A sheet of orthorhombic In2S3 in No. 55 (2 layers) was studied in HISS, where its mean electron mass equals 0.26 electron masses.
Within r2SCAN+D3(BJ), a sheet of Sn4PtS10 in C2/m (1 layer) (remark: doubtful) is found to have a mean electron mass of 0.50 electron masses.
monoclinic SrPb3Ge2Se8 in No. 5 was studied in PBEsol (remark: doubtful), where its mean electron mass equals 0.64 electron masses.
Within r2SCAN+D4, monoclinic Bi2Sb2SeTe5 in No. 10 is found to have a mean electron mass of 0.12 electron masses.
Within PBEsol, BaAu2SnSe3S in P1 (remark: doubtful) is found to have a mean electron mass of 0.47 electron masses.
Within r2SCAN, SrCaB4C4 in I422 is found to have a mean electron mass of 0.80 electron masses.
LuMoN3 in R3c was studied in PBEsol, where its mean electron mass equals 0.53 electron masses.
Within sX-LDA, Cs2NH5 in Cm is found to have a mean electron mass of 1.10 electron masses.
Within HISS, BaMg2Bi2 in I4/mmm is found to have a mean electron mass of 0.23 electron masses.
orthorhombic Cs2As2P in No. 69 was studied in PBEsol, where its mean electron mass equals 0.51 electron masses.
monoclinic Hf3SnS8 in No. 10 was studied in HLE16, where its mean electron mass equals 0.58 electron masses.
A sheet of rhombohedral CdAt2 in No. 166 (2 layers) was studied in LAK, where its mean electron mass equals 0.16 electron masses.